Computed values

## orthorhombic Ta3W3Li4 (Amm2)
r2SCAN meta-GGA results
mean distance from W to its 8 nearest neighbours: 2.786 Å